Simulation summary

Within HSE06+D3, CHPNF₅ (Pnma) is found to have a calculated energy gap of 9.08 eV.
LiFeP₂O₇ (P2₁) was studied in the RPA on formation and cohesion (on r2SCAN's orbitals), where its atomisation energy per atom within the random phase approximation (RPA) equals 4.97 eV atom⁻¹.
CuAlSn₂P₄ (I4̄2m) was studied in r2SCAN+rVV10, where its heat of formation equals -0.27 eV atom⁻¹.
Within r2SCAN, Ag₅Fe₃F₁₄ (R3̄m) is found to have a heat of formation of -1.96 eV atom⁻¹.
Within r2SCAN+DMFT at 600 K with U = 10 eV and a fixed double counting, NiMoN2 (P63/mmc) (u: 10.0, double counting: fixed, bands: r2scan, kelvin: 600) is found to have a spectral weight on magnetic ions normalised to the total at the poorer edge of the DMFT energy gap, assigned 0 if there is no gap or a broad band sets it of 0.00 %.
NiCu₃ (Pm3̄m) was studied in r2SCAN, where its mass per unit volume equals 9.30 g cm⁻³, its decomposition energy ΔE_d (compound minus competing phases) equals 32 meV per atom, its E_coh per atom equals 4.05 eV atom⁻¹ and its density of states at the Fermi energy equals 0.47 per eV per atom.
Ba₂V₃MoAs₄ (P4/nmm) (double counting: fixed, bands: pbesol, kelvin: 600) was studied in PBEsol+DMFT at 600 K with a fixed double counting, where its spectral weight on magnetic ions normalised to the total at the poorer edge of the DMFT energy gap, assigned 0 if there is no gap or a broad band sets it equals 0.00 %.
Within r2SCAN, TiMoSi₂ (Pnma) is found to have a mass per unit volume of 5.74 g cm⁻³, a decomposition energy ΔE_d (compound minus competing phases) of 77 meV per atom, an E_coh per atom of 5.48 eV atom⁻¹ and a density of states at the Fermi energy of 0.29 per eV per atom.